Crystal, Symmetry, System, Theory, Remark, Result
polar orthorhombic (Pca21) Hf0.5Zr0.5O2 with Nb on 12.5% of the cation sites and N on 6.25% of the anion sites, -, "fully relaxed, one Hf14Zr14Nb4O60N4 SQS, uniform switching through the tetragonal P4_2/nmc structure", r2SCAN+rVV10, the tetragonal structure is distorted, mean anion displacement relative to the cations 0.574 angstrom; average dynamical charge per anion along the switching path -1.97 e
cubic Ta, "Im-3m, No. 229", substitutional Al on the Ta site at the maximum of the generalized stacking fault energy (GSFE) curve for 1/2[1-11] slip on the (110) plane, PBEsol on r2SCAN geometries, not checked against measurements, segregation energy at the site closest to the fault plane (negative = bound) -0.099 eV
reaction [WOF4(OH)]⁻ + HF ⇌ [WOF5]⁻ + H2O in aqueous solution, -, -, DLPNO-CCSD(T)/CBS//B3LYP-D4 plus ωB97M-V/SMD solvation with no outer waters, "not checked against measurements, and ωB97M-V/SMD's mean absolute error on binding constants is 8.1 log units", log10 equilibrium constant (25 °C) 2.9
bare Rh(111) surface, -, "surface Rh atom (bonded to 9 Rh, and to O and C of the adsorbate; level with the adsorbate-free surface's top heavy atom) beside reacted W(CO)6 (split into C4O4W (on Rh) and 2 × CO (on Rh)), 1.01 nm⁻² coverage", r2SCAN on r2SCAN+rVV10 geometries, other products may be lower, ground-state q_Bader(Rh) 0.13 e; Bader charge of Rh with the core hole (hole charge included) 0.00 e